intermetallic VMnFeGa in F-43m by rVV10 -> average volume per atom 12.1 Å³ per atom
ScNi6Bi in P4/mmm by SevenNet-l3i5 (machine-learned potential) -> average volume per atom 13.4 Å³ per atom
Cs6OSe2 in P-3m1, at p = 1.5 GPa by DFT (r2SCAN) -> average volume per atom 36.1 Å³ per atom
V3PtB4 (vanadium platinum boride) in Pmmm by SG4 -> average volume per atom 9.3 Å³ per atom